H2O2 adsorbed on α-quartz SiO2(0001) with 9.7 geminal silanols per nm², coverage 0.70 per nm², intact | HSE06-D3//r2SCAN+rVV10 (remark: the same calculation in r2SCAN+rVV10 missed its lab check) | adsorption energy (negative if bound) -0.55 eV
C2H6/graphene (freestanding), non-dissociative adsorption, θ = 0.77 nm⁻² | RPBE-D3//r2SCAN+rVV10 | adsorption energy (negative if bound) -0.22 eV
SiH3(NiPr2) adsorbed on the clean Co(0001) surface, non-dissociative adsorption, θ = 1.19 nm⁻² | vdW-DF2 (remark: the same calculation in r2SCAN+rVV10 missed its lab check; at best metastable, as a reacted form is lower in r2SCAN+rVV10) | adsorption energy (negative if bound) -0.55 eV
Ru(acac)3 adsorbed on Ru(0001), with a quarter layer of O in hcp hollows (2×2), non-dissociative adsorption, θ = 0.57 nm⁻² | rev-vdW-DF2 (remark: not checked against measurements; partly dissociated, with a bond stretched by over 18%) | adsorption energy (negative if bound) -1.93 eV
NF3 adsorbed on a free-standing hexagonal BN monolayer, non-dissociative adsorption, θ = 0.74 nm⁻² | HSE06-D3//r2SCAN+rVV10 (remark: not checked against measurements) | adsorption energy (negative if bound) -0.11 eV
HF on the Si-terminated (10-12) surface of TaSi2 | optB88-vdW//rev-vdW-DF2 (remark: the same calculation in rev-vdW-DF2 missed its lab check) | adsorption energy (negative if bound) -0.24 eV
SiH3Cl adsorption on Ni-terminated δ-Ni2Si(100), axes ordered b < a < c | r2SCAN+rVV10//rev-vdW-DF2 (remark: the same calculation in rev-vdW-DF2 missed its lab check) | adsorption energy (negative if bound) -2.12 eV | formation energy (against SiH4(g), HCl(g) and H2(g)) -2.91 eV
Al(Me-amd)(CH3)2 adsorbed on Al-terminated θ-CuAl2(001), Me-amd: N,N'-dimethylacetamidinate | r2SCAN+rVV10//rev-vdW-DF2 (remark: the same calculation in rev-vdW-DF2 missed its lab check; some starts fell apart, so it may be short-lived) | adsorption energy (negative if bound) -1.99 eV | formation energy (against Al(s), CH4(g), NH3(g) and H2(g)) 3.26 eV
WF6-adsorbed hydroxylated m-HfO2 (001) surface, 7.6 bridging OH groups/nm², non-dissociative adsorption, θ = 0.95 nm⁻² | RPBE-D3//r2SCAN+rVV10 (remark: not checked against measurements) | adsorption energy (negative if bound) -0.71 eV
CH3CH2CH3 adsorbed on the Ir (211) facet | RPBE//rev-vdW-DF2 (remark: the same calculation in rev-vdW-DF2 missed its lab check) | adsorption energy (negative if bound) 0.19 eV | formation energy (against CH4(g) and H2(g)) 1.79 eV
octafluorocyclobutane adsorbed on AlN(0001), with NH2 on three in four of the top Al atoms and NH3 on the rest, non-dissociative adsorption, θ = 1.00 nm⁻² | rev-vdW-DF2//r2SCAN+rVV10 (remark: not checked against measurements; the slab has an unscreened polarization field) | adsorption energy (negative if bound) -0.27 eV
HN(CH3)2 on the Si-terminated (10-12) surface of NbSi2 | RPBE//rev-vdW-DF2 (remark: the same calculation in rev-vdW-DF2 missed its lab check) | adsorption energy (negative if bound) -0.48 eV | formation energy (against CH4(g), NH3(g) and H2(g)) 1.72 eV
W(CO)6 on OH/H-terminated Si(100)-(2×1), one of each per dimer, with the OH groups all on one side of the dimer row, non-dissociative adsorption, θ = 0.85 nm⁻² | rev-vdW-DF2//r2SCAN+rVV10 (remark: not checked against measurements) | adsorption energy (negative if bound) -0.40 eV
CH3C(O)CHCCH2 adsorbate on the Al/Sc-terminated Al3Sc(111) facet | r2SCAN+rVV10//rev-vdW-DF2 (remark: the same calculation in rev-vdW-DF2 missed its lab check) | adsorption energy (negative if bound) -3.47 eV | formation energy (against CH4(g), H2O(g) and H2(g)) 4.65 eV
SF6 on the clean bixbyite In2O3(111) surface, non-dissociative adsorption, θ = 0.56 nm⁻² | ωB97M-V//r2SCAN+rVV10 (remark: not checked against measurements) | adsorption energy (negative if bound) -0.42 eV
H2O2 on clean α-Al2O3(0001), non-dissociative adsorption, θ = 0.73 nm⁻² | rev-vdW-DF2//r2SCAN+rVV10 | adsorption energy (negative if bound) -1.44 eV
CH3CH2CH3 adsorbate on the Al/Rh-terminated RhAl(110) facet | r2SCAN+rVV10//rev-vdW-DF2 (remark: the same calculation in rev-vdW-DF2 missed its lab check) | adsorption energy (negative if bound) -0.45 eV | formation energy (against CH4(g) and H2(g)) 1.06 eV
H2S adsorbed on bare TiN(100), coverage 0.86 per nm², intact | RPA@PBEsol//r2SCAN+rVV10 (remark: not checked against measurements; the program warned about an electronic state) | adsorption energy (negative if bound) -0.44 eV
EtOH adsorbed on bare GaN(10-10), coverage 1.01 per nm², intact | rev-vdW-DF2//r2SCAN+rVV10 (remark: not checked against measurements; at best metastable, as a reacted form is lower in r2SCAN+rVV10) | adsorption energy (negative if bound) -1.58 eV
Mo2N(001) slab (β phase, Mo/N termination) with MoCl5 adsorbed | r2SCAN+rVV10//rev-vdW-DF2 (remark: the same calculation in rev-vdW-DF2 missed its lab check; may include the slab's own magnetism) | adsorption energy (negative if bound) -7.54 eV | formation energy (against Mo(s), HCl(g) and H2(g)) -8.31 eV
Hacac (enol) on bare Cu2O(111), non-dissociative adsorption, θ = 0.81 nm⁻² | ωB97M-V//r2SCAN+rVV10 | adsorption energy (negative if bound) -1.69 eV
CH3Br adsorbed on Si-terminated tetragonal WSi2(112) | r2SCAN+rVV10//rev-vdW-DF2 (remark: the same calculation in rev-vdW-DF2 missed its lab check) | adsorption energy (negative if bound) -0.49 eV | formation energy (against CH4(g), HBr(g) and H2(g)) 0.35 eV
CH3CHO adsorbate on the Ni/Si-terminated NiSi(111) facet | rev-vdW-DF2 (remark: this method missed its lab check) | adsorption energy (negative if bound) -2.02 eV | formation energy (against CH4(g), H2O(g) and H2(g)) 0.53 eV
Ru(dmbd)(CO)3 adsorbed on Al-terminated RuAl(100) precovered with 4.3 C2H5 per nm², 1.61 nm² cell, dmbd: 2,3-dimethylbutadiene | optB88-vdW//rev-vdW-DF2 (remark: the same calculation in rev-vdW-DF2 missed its lab check on clean surfaces) | adsorption energy (negative if bound) -0.81 eV
SiH3CH3 adsorbed on Si-terminated C49-TiSi2(021) (axes a < c < b) | rev-vdW-DF2 (remark: this method missed its lab check) | adsorption energy (negative if bound) -0.33 eV | formation energy (against CH4(g), SiH4(g) and H2(g)) -0.09 eV
benzaldehyde adsorbed on bare θ-TaN(0001), ending in Ta, non-dissociative adsorption, θ = 1.12 nm⁻² | vdW-DF2 (remark: the same calculation in r2SCAN+rVV10 missed its lab check; the surface is metastable, as it has a lower form) | adsorption energy (negative if bound) -3.12 eV
SiH4/GaSb(110), clean surface, non-dissociative adsorption, θ = 0.63 nm⁻² | r2SCAN+rVV10 (remark: this method missed its lab check) | adsorption energy (negative if bound) -0.33 eV
Mo(CO)6/InP(110), clean surface, non-dissociative adsorption, θ = 0.68 nm⁻² | HSE06-D3//r2SCAN+rVV10 (remark: the same calculation in r2SCAN+rVV10 missed its lab check) | adsorption energy (negative if bound) -0.77 eV
H2 adsorbed on hydroxylated hexagonal La2O3(0001), with 10.0 OH per nm², coverage 0.83 per nm², intact | HSE06-D3//r2SCAN+rVV10 (remark: not checked against measurements; one of several forms of this termination; the surface is metastable, as it has a lower form) | adsorption energy (negative if bound) -0.14 eV
MoOBr adsorbed on the Mo (111) facet | RPBE//rev-vdW-DF2 (remark: the same calculation in rev-vdW-DF2 missed its lab check) | adsorption energy (negative if bound) -5.60 eV | formation energy (against Mo(s), HBr(g), H2O(g) and H2(g)) -2.92 eV
MeOH adsorbed on Ge(100)-(2×1), with one H on each dimer atom, non-dissociative adsorption, θ = 0.78 nm⁻² | ωB97M-V//r2SCAN+rVV10 (remark: not checked against measurements) | adsorption energy (negative if bound) -0.35 eV
BCl3(ads) on surface-fluorinated monoclinic-phase ZrO2(-111) with 18.0 F per 100 Å², non-dissociative adsorption, θ = 0.75 nm⁻² | r2SCAN+rVV10 (remark: not checked against measurements; the surface is metastable, as it has a lower form; a bond of the surface opens) | adsorption energy (negative if bound) -0.44 eV